ωB97X-D3(BJ) predicts that gaseous GeCl3(OtBu)⁻ (doublet, anion of: (tert-butoxy)trichlorogermane) has a most positive spin population of an individual chlorine atom from Hirshfeld analysis of 0.22 and a Hirshfeld α − β electron population of the tBuO ligand of 0.06.

r²SCAN molecular dynamics gives the recoil ejection of N from the surface of rearranged form of bare β-Si3N4(0001) (kick along the outward normal to the N atom, which has 3 N-Si bonds to the surface and lies 0.46 Å below the highest atom, 1.50 nm² cell at 0 K, one trajectory after a recoil of 11.79 eV) a nitrogen height increase Δh at 4.33 fs of 0.54 Å, a nitrogen height increase Δh at 9.3 fs of 1.07 Å, a nitrogen height increase Δh at 14.44 fs of 1.50 Å, a nitrogen height increase Δh at 22.12 fs of 2.00 Å, a nitrogen height increase Δh at 33.04 fs of 2.53 Å and a nitrogen height increase Δh at 48.13 fs of 3.05 Å.

ωB97M-V//ωB97X-D3(BJ) gives gaseous Zr(NMe2)2(OH)⁻ (anion of: bis(dimethylamido)(hydroxo)zirconium) a ground state multiplicity M of 1.

optB88-vdW//rev-vdW-DF2 predicts that the (3 1 1) face of NiSi₂ (nickel disilicide) (space group Fm-3m, #225) (outer planes as cut: Ni/Si/Si/Ni at depths of 0.0/0.4/1.2/1.6 Å) (remark: not checked against measurements; in this method the crystal is unstable against its neighbouring phases) has a surface energy σ (at mid-range chemical potentials) of 1.62 J m⁻².

one-shot HSE06 on r²SCAN+rVV10 orbitals and geometries gives a free-standing brookite TiO₂(100) slab with 6 cation layers (indexed on a 9.2 × 5.4 × 5.1 Å cell, with 1 H2O taken up on each face per 28 Å² cell) (remark: the same calculation in r2SCAN+rVV10 missed its lab check) a surface energy σ (mean of both faces, relative to the crystal and free H2O at 0 K) of 0.33 J m⁻² and an energy of adsorption on the initially bare film, per H₂O (negative when energetically favoured) of -1.125 eV.

ωB97M-V//ωB97X-D3(BJ) predicts that the gas-phase dissociation Hf(CH2tBu)Cl3 → Hf(CH2tBu)Cl2 + Cl (remark: not checked against measurements) has an energy required to break the bond at T = 0 K of 5.41 eV.

r²SCAN+rVV10//rev-vdW-DF2 gives the dissociation of adsorbed CH₃CH(CH₃)OH into adsorbed CH₃CH(CH₂)OH and H on Rh(111) (remark: not checked against measurements; the slab's lower magnetic state isn't used) a reaction energy for separately adsorbed reactants and products of -0.11 eV.

optB86b-vdW on r²SCAN geometries predicts that vacancy-mediated migration of nickel in Zr (zirconium) (space group P6₃/mmc, #194) (on Zr's site, paired with a vacancy of Zr) (remark: not checked against measurements) has an E_m in the (001) plane of 0.73 eV, an upper bound on the migration barrier for three-dimensional diffusion of 0.73 eV, a highest transition-state energy among the impurity hops, referenced to the ground-state impurity–vacancy complex of 0.74 eV and a solute–vacancy binding energy (positive = attractive) of 0.15 eV.